Computed values

Q: What does r²SCAN+rVV10 give for 1L-SnS (SnS-type) (subjected to +4% biaxial strain, after structural optimization of a polar input geometry) (remark: not checked against measurements)?
A: The shortest Sn-S distance (Sn with 5 neighbors) is 2.56 Å and the longest Sn-S distance (Sn with 5 neighbors) is 3.50 Å.